DFT results

optB88-vdW//rev-vdW-DF2 run on bond-breaking step MoF6* → MoF5* + fluorine adatom on molybdenum (110) with a preadsorbed NH density of 5.3 nm⁻², simulation cell of 1.12 nm² in the surface plane (remark: the same calculation in rev-vdW-DF2 missed its lab check on clean surfaces' barriers; the layer rearranges into a higher form than its reference, and a lower one may exist; any barrier to entering the layer is left out; DFT didn't follow the whole path; the saddle is mainly another motion than the bond's breaking) finished: energy of the activated complex relative to the reactant in the gas phase = -2.74 eV
ωB97X-D3(BJ) run on oxidative addition reaction Rh(acac)(g) + HI(g) → RhH(acac)I(g), acac: acetylacetonate (remark: a ground state's spin is unsure) finished: ΔrS(298 K, 1 bar) = -156.6 J/(mol K), ZPE contribution to the enthalpy of reaction = 12.1 kJ mol⁻¹
r2SCAN-D4/SMD//B3LYP-D4 with 12 explicit outer waters run on aqueous half-reaction [MoO2Cl2(OH)]²⁻ + H2O + H⁺ + e⁻ ⇌ [MoCl2(OH)4]²⁻ (remark: the method's mean absolute error on like measurements is 0.30 V) finished: standard redox potential (vs. SHE) = -0.22 V
r2SCAN-D4/SMD//B3LYP-D4 run on aqueous cleavage of the Si-O bond of SiF2-O in the ring SiF2O(SiH2O) (a cluster model of strained SiO2) by water, microsolvated by 3 additional waters, in pure water, associative channel (remark: this method missed its lab check) finished: free energy of the pre-reaction complex with respect to the isolated reactants at 25 °C = 23.0 kJ mol⁻¹, relative Gibbs energy of intermediate 1 (adduct, 25 °C, separated reactants = 0) = -42.4 kJ mol⁻¹, ΔG of the second intermediate vs. separated reactants (adduct, 25 °C) = -49.2 kJ mol⁻¹, ΔGPC relative to isolated reactants (T = 25 °C) = -119.3 kJ mol⁻¹
r2SCAN meta-GGA run on O at the Rh(111)/TiN(111) coincidence interface with N-terminated TiN, substitution at the most open Rh site, coverage one solute per 1.00 nm², 16 and 13 surface cells matched, relative rotation 13.9°, TiN strained -0.4% and -0.4% (remark: not checked against measurements; an idealized interface, with no sites tried inside the TiN; the solute relaxes over 1 Å off that site) finished: impurity segregation energy, bulk Rh interstitial site as zero (negative = exothermic segregation) = -0.14 eV
ωB97M(2) with measured sublimation enthalpies run on reaction Rh(EtCp)(cod)(g) + 15 NH3(g) → Rh(s) + 15 HCN(g) + 51/2 H2(g), cod: 1,5-cyclooctadiene (remark: the same calculation in ωB97M-V missed its lab check) finished: reaction enthalpy at 298 K = 27.19 eV
r2SCAN meta-GGA run on MgAl2O4 spinel in No. 227, substitutional C impurity at the Mg site (remark: the spin is unsure) finished: unpaired electron count at charge +2 = 0.0, unpaired electron count at charge 0 = 0.0, unpaired electron count at charge -1 = 1, unpaired electron count at charge -2 = 2, on-site magnetic moment of C in the -1 charge state, integrated over the PAW sphere = 0.38 μ_B, on-site magnetic moment of C in the -2 charge state, integrated over the PAW sphere = 0.68 μ_B
r2SCAN+rVV10 run on α-cristobalite SiO2(101) with 4.9 Si-H per nm², reaction Si-H* + MoCl5 → Si-Cl* + MoHCl4, 1.63 nm² cell finished: interatomic distance across the newly formed Si–Cl bond in the relaxed product = 2.03 Å
r2SCAN+rVV10 run on single Au adatom on free-standing pristine monolayer 1H-WSe2 under 2% biaxial tensile strain (remark: this method missed its lab check) finished: binding energy at the global-minimum site with respect to the free atom, positive if bound = 0.96 eV, relative energy of the permeation transition state (reference: isolated atom) = 1.95 eV, most favourable site energy per Au atom relative to bulk Au = 2.86 eV, energy change on moving one Au atom from the bulk to the transition state for crossing the sheet = 5.76 eV
HSE06 on r2SCAN+rVV10 geometries run on ZrO2 + 6.25 at.% Y (cation basis), orthorhombic Pbca, antipolar, with 1.56% of O sites empty to balance the dopant charge, epitaxial constraint: polar phase (001), biaxial strain +3%, orientation of lowest energy for this phase, 1 SQS, Zr30Y2O63 (remark: not checked against measurements) finished: HOMO energy relative to the polar Pca2_1 film, anion-aligned = -0.02 eV, conduction-band offset relative to the polar Pca21 film (anion-aligned) = 0.09 eV
PBEsol on r2SCAN+rVV10 geometries run on 180° DW on (11-20) in wurtzite-type Al0.750Mg0.125Hf0.125N, a-plane (armchair) inversion domain boundary, one random occupation of 240 lattice sites (remark: not checked against measurements) finished: domain wall energy = 254 mJ/m², average activation energy per unit wall area for moving a flat domain wall by one step = 176 mJ/m²
transition-state theory on rev-vdW-DF2//r2SCAN+rVV10 run on clean (0001) surface of ruthenium, 1-hexyne adsorbed, lateral cell area 1.01 nm², under 10 Pa of gas (remark: this method missed its lab check on desorption) finished: common logarithm of the fraction of sites occupied by the intact molecule at equilibrium at 250 °C, disregarding reactions = 0.0
r2SCAN meta-GGA run on (N2)_i in a-InZnO (In:Zn = 1:1), average over void-adjacent sites, EF = EC, referenced to gas-phase N2 (remark: a learned potential made the glass; not checked against measurements; without dispersion) finished: formation energy in charge state 0 = 1.33 eV
scalar-relativistic MP2 run on an isolated pair of neutral N and Hf atoms, lowest electronic state found, head-on collision, by centre-of-mass energy (remark: not checked against measurements) finished: closest-approach distance at 300 eV = 0.654 Å, closest-approach distance at 1000 eV = 0.4549 Å, closest-approach distance at 3000 eV = 0.3066 Å
HSE06-D3(BJ)//r2SCAN+rVV10 run on Si0.5Ge0.5(100)-(2×1), with one H on each dimer atom, etch step (*Ge)(*GeH)(*Si)SiF + HF(g) + H2O(g) → (*Ge)(*GeH)SiF2 + *SiH + H2O(g) (HF breaking the Si-Si back bond, with H2O as the proton's relay), at the Si that starts bonded to F at 1.61, Si at 2.36, Ge at 2.40 and Ge at 2.46 Å, whose 2.36 Å bond breaks, 1.22 nm² cell (remark: r2SCAN+rVV10 missed its lab check on barriers; one random arrangement of the alloy) finished: intrinsic activation barrier (referenced to the adsorbed reactants) = 1.29 eV, transition-state energy relative to the separated reactants = 0.45 eV, reverse activation energy relative to the adsorbed products = 1.51 eV
a collision-limit estimate on ωB97M-V//PBE0-D3(BJ) run on gas-phase reaction IrCp(CO)(SMe2) → IrCp(CO) + Me2S (remark: not checked against measurements; a ground state's spin is unsure) finished: log10 of an upper bound on the high-pressure rate constant in s⁻¹ at 200 °C = -2.4, log10 of an upper bound on the high-pressure rate constant in s⁻¹ at 300 °C = 1.4, log10 of an upper bound on the high-pressure rate constant in s⁻¹ at 400 °C = 4.2